tantalum-doped rutile GeO2 (P42/mnm), 6.25% Ge-site substitution, 2.2×10²¹ cm⁻³, neutral dopants on a regular lattice, r2SCAN cell of the dopant-free crystal, SOC off
functional: HSE06 on r2SCAN geometries
remark: not checked against measurements
mean energy of the lowest Ta d resonance in the minority spin channel of the conduction band relative to the VBM: 6.15 eV
low-energy edge of the first minority-spin tantalum d level in the conduction band, referenced to the valence band top: 5.96 eV
E_top(lowest minority-spin Ta d, CB) − E_VBM: 6.36 eV
electron filling of the lowest spin-minority Ta d-derived level in the conduction band: 0.0 %
Ta weight of the lowest minority-spin Ta d level in the conduction band: 55 %